Computed values

[SevenNet-0 (machine-learned potential)] ordered InGa0.5Al0.5O3 in #146, -1.5% biaxial strain parallel to (0001): cell volume per atom = 10.9 Å3/atom
[SevenNet-0 (machine-learned potential)] SnAl2PbO6 in #155: cell volume per atom = 10.9 Å3/atom
[PBE+U] MnMgKF6 in #74: E_form = -3.23 eV per atom
[PBE] ordered ScGa0.5Al0.5O3 in #8, P = 5 GPa: cell length a = 12.07 angstrom, cell parameter along the b axis = 3.153 angstrom, unit-cell edge length c = 5.770 angstrom, crystal density = 4.289 g/cm^3, mean distance to the closest neighbouring atom = 1.898 angstrom, shortest Sc–neighbor distance in the first coordination shell = 1.991 angstrom
[PBE] hexagonal Gd2O3 in #164: crystal density = 8.321 g/cm^3, mean distance to the closest neighbouring atom = 2.326 angstrom, cell length a = 3.743 angstrom, unit-cell edge length c = 5.961 angstrom, mean bond length between the Gd site and its 7 nearest neighbours = 2.426 angstrom [measured: Gd2O3 (cubic, Ia-3): density 7.65 g/cm³ (theoretical density)]
[PBEsol] PtGe in #186: lowest zone-center optical phonon frequency (negative if imaginary) = 42.52 1/cm
[r²SCAN] TiTa5C6 in #12, +1.5% biaxial strain parallel to (001): density of states N(E) averaged over approximately E_F ± 0.4 eV = 0.309 states/eV per atom, strain energy E_s = 9.656 meV atom⁻¹, mean in-plane stress (negative in compression) = 9.371 GPa
[r²SCAN] Al2Mg2InScO8 in #6, P = 3 GPa: CBM effective mass = 0.38 m₀
[PBE] HfIr3Rh3As4 in Amm2, +2% biaxial strain in the (100) plane: cell volume per atom = 16.1 Å3/atom
[SCAN] W4GaAlC2 in P-6m2, +1% uniaxial strain along [0001]: density of states N(E) averaged over approximately E_F ± 0.2 eV = 0.547 states/eV per atom
[LDA] NiSi2 in Fm-3m, +2.4% biaxial strain in the (001) plane: lowest zone-center optical phonon frequency (negative if imaginary) = 297.8 1/cm
[r²SCAN] Na2VCS in P-6m2: density of states N(E) averaged over approximately E_F ± 0.2 eV = 0.553 states/eV per atom, spin polarization near E_F = 35.56 %, highest spin moment of any atom = 1.026 μ_B
[PBE+D3(BJ)] InS in #12: lowest zone-center optical phonon frequency (negative if imaginary) = 54.24 1/cm
[PET-MAD-S 1.6+D3(BJ) (machine-learned potential)] ordered In1.5Ga1.5N2Sb in #8: cell volume per atom = 17.6 Å3/atom
[HSE06@PBE] corundum-type Ga2O3, +1.2% biaxial strain parallel to (0001): calculated band gap = 4.27 eV [measured: unstrained Ga2O3 (α, corundum, R-3c): band gap 5.1 eV]
[PBEsol] MoSeTe, freestanding sheet (remark: doubtful): ionization energy = 4.85 eV
[r²SCAN] MnS in #129, P = 2 GPa: density of states N(E) averaged over approximately E_F ± 0.2 eV = 0.457 states/eV per atom, average v_F = 3.440 10⁵ m/s, spin polarization near E_F = -9.01 %, highest spin moment of any atom = 1.596 μ_B [measured: MnS (α, Fm-3m) at ambient pressure: ordered moment 5 μB (for Mn, low temperature, neutron diffraction)]
[HSE06] Si6GeSn5 in P3m1, -2% biaxial strain in the (0001) plane: calculated lowest direct bandgap = 0.250 eV
[PET-MAD-S 1.6 (machine-learned potential)] Pt2ThSi2 in #139, -3.6% biaxial strain parallel to (100) (remark: without LO-TO splitting): highest optical phonon frequency at Γ = 482 1/cm
[PBEsol] CaPbHf2O6 in P4/mmm (remark: doubtful): orientationally averaged effective hole mass (harmonic average) = 1.808 m₀
[GFN1-xTB (tight binding)] ordered Si0.5Ge0.5 in #44, under uniaxial strain of +1.6% in the [100] direction: cell volume per atom = 23.3 Å3/atom
[GFN1-xTB (tight binding)] CSi5 in #156: cell volume per atom = 18.3 Å3/atom
[r²SCAN] VHf2IrO8 in #35, keeping the IrHf2NbO8 lattice: mean distance to the closest neighbouring atom = 1.959 angstrom, mean bond length between the V site and its 6 nearest neighbours = 1.945 angstrom
[PBE+D3(BJ)] ordered GaSe0.75S0.25 in #156: E_form = -0.60 eV per atom